First-principles data

Within HISS, Au3BiS4 (I-42m, #121) (remark: without LO-TO splitting) is found to have a maximum zone-center phonon frequency (no LO-TO splitting) of 275 cm^-1.

Within PBEsol, TiAgZnSn (P4mm, #99) (remark: without LO-TO splitting) is found to have a maximum zone-center phonon frequency (no LO-TO splitting) of 233 cm^-1.

CoNiIr4 (P4/mmm, #123) was studied in PBEsol (remark: without LO-TO splitting), where its maximum zone-center phonon frequency (no LO-TO splitting) equals 261 cm^-1.

SrLaAg2As2 (P-3m1, #164) was studied in PBEsol (remark: without LO-TO splitting), where its maximum zone-center phonon frequency (no LO-TO splitting) equals 198 cm^-1.

ScBr2Cl (P1, #1) was studied in rVV10 (remark: without LO-TO splitting), where its maximum zone-center phonon frequency (no LO-TO splitting) equals 314 cm^-1.

Within HSE06, LaNi2PO (Cmcm) (remark: without LO-TO splitting) is found to have a maximum zone-center phonon frequency (no LO-TO splitting) of 384 cm^-1.

Within r²SCAN, TaWMo4 (Cmmm, #65) (ε_biax = -1% in the (010) plane) (remark: without LO-TO splitting) is found to have a maximum zone-center phonon frequency (no LO-TO splitting) of 287 cm^-1.

TiFe2Ga (Fm-3m, #225) was studied in PBEsol (remark: without LO-TO splitting), where its maximum zone-center phonon frequency (no LO-TO splitting) equals 285 cm^-1.

Within r²SCAN+D3(BJ)-ATM, B4 magnesium selenide (+2% biaxial strain parallel to (0001), zero out-of-plane strain) (remark: without LO-TO splitting) is found to have a maximum zone-center phonon frequency (no LO-TO splitting) of 284 cm^-1.

NiGe (nickel germanide) (P4/nmm, #129) was studied in rVV10 (remark: without LO-TO splitting), where its maximum zone-center phonon frequency (no LO-TO splitting) equals 262 cm^-1.

Within PBEsol, CsKScInCl6 (R3, #146) (remark: without LO-TO splitting) is found to have a maximum zone-center phonon frequency (no LO-TO splitting) of 273 cm^-1.

Within PBEsol, Ca2MgRh2 (Immm, #71) (remark: without LO-TO splitting) is found to have a maximum zone-center phonon frequency (no LO-TO splitting) of 309 cm^-1.